When the etch step (*Ge)(*GeH)(*Si)Si(OH) + H2O(g) → (*Ge)(*Si)Si(OH)2 + *GeH2 (H2O breaking the Si-Ge dimer bond) on H-terminated Si0.5Ge0.5(100)-(2×1) with one H per dimer atom (Si site, nearest neighbors before the step: O 1.66 Å, Si 2.36 Å, Ge 2.40 Å, Ge 2.46 Å, bond broken: 2.46 Å, cell area: 1.22 nm²) is calculated with r2SCAN+rVV10 (remark: its k-points omit Γ, so the gap may be too wide; one random arrangement of the alloy), the highest occupied level of the slab (before the step, relative to vacuum) is -4.92 eV and the lowest unoccupied level of the slab (before the step, relative to vacuum) is -3.29 eV.
When Rh on C's site in 4H-SiC (P63mc) (on the 2a site with 4 Si neighbours at a mean 1.89 Å) is calculated with HSE06, the distance from the Rh atom to its nearest neighbour, Si (charge +1) is 2.19 Å, the displacement of the Rh atom from the lattice site (charge +1) is 0.37 Å, the distance from the Rh atom to its nearest neighbour, Si (charge 0) is 2.20 Å, the displacement of the Rh atom from the lattice site (charge 0) is 0.48 Å, the distance from the Rh atom to its nearest neighbour, Si (charge -1) is 2.21 Å and the displacement of the Rh atom from the lattice site (charge -1) is 0.57 Å.
We ran r2SCAN on tetragonal (P42/nmc) ZrO2 with Y on 12.5% of the cation sites and compensating vacancies on 3.12% of the O sites, with the dopants clustered on neighbouring sites (variable-cell relaxation to zero stress, Zr28Y4O62 supercell) and found that its shortest edge of the pseudocubic cell is 5.130 Å, its middle edge of the pseudocubic cell is 5.131 Å and its longest edge of the pseudocubic cell is 5.192 Å.
When an H atom (neighbours Zn at 1.66 Å (which has 4 O); nearest O at 1.96 and 2.36 Å) with the most spin in its sphere at interstitial H (charge 0; as H on metal; nearest metals Zn at 1.7 Å, Ga at 2.4 Å, In at 2.7 Å, Zn at 2.8 Å and Ga at 2.9 Å) in amorphous form of InGaZnO4 is calculated with HSE06 on r2SCAN geometries (remark: a learned potential made the glass; the structure isn't a minimum in HSE06; this form is never the stable one in HSE06), the net s spin on the atom (in its PAW sphere) is 0.232 electrons.
When the gas-phase dissociative ionization e⁻ + W(SiMe3)F5 → WF5 + SiMe3⁺ + 2 e⁻ is calculated with r2SCAN-D4//ωB97X-D3(BJ) (remark: not checked against measurements), the thermochemical threshold energy at 0 K is 8.32 eV.
We ran r2SCAN molecular dynamics on a recoiling O atom in HfO2 (monoclinic baddeleyite structure, axes a < b < c, β = 99°, bonded to 4 Hf, 192-atom cell at 0 K, kicked along [1 0.07 0.37], 61° from pointing at a bonded neighbour, on a line that passes 0.9 Å from the O atom 2.8 Å ahead, one trajectory after a recoil of 27.1 eV) and found that its distance of the struck atom from its site (at 2.49 fs) is 0.45 Å, its distance of the struck atom from its site (at 3.74 fs) is 0.67 Å, its distance of the struck atom from its site (at 5.64 fs) is 0.99 Å, its distance of the struck atom from its site (at 8.29 fs) is 1.41 Å, its distance of the struck atom from its site (at 12.77 fs) is 2.02 Å and its distance of the struck atom from its site (at 19.17 fs) is 2.62 Å.
When the gas-phase reaction AlCl2(SMe) → AlCl2 + SMe is calculated with PBE0-D3(BJ) (remark: not checked against measurements), the bond dissociation enthalpy at 298 K is 353.7 kJ/mol and the reaction entropy at 298 K and 1 bar is 158 J/(mol K).
We ran DD-r2SCAN on the point defect Fe_Si in quartz (SiO2) (P3_221, No. 154) (spin magnetic moments of 3 and 4 μB in charge states +1 and 0, respectively) and found that its transition level above valence band (+1/0) is 2.25 eV and its transition level below conduction band (+1/0) is 8.33 eV.